First-principles data

compound	space group	case	functional	result
Pt₂ZnAg	P4/mmm	Mg on the Ag site, 1 out of 8	DFT-PBEsol	lattice parameter along the a axis 3.964 angstrom; c-axis lattice parameter 3.789 angstrom; avg. dopant–NN distance (12 neighbors) 2.751 angstrom; per-atom volume change ΔV/V0 -0.293 %
HfZrO4	Pc	(010) surface, 15.2 Å film	DFT-PBE	ionization energy 7.02 eV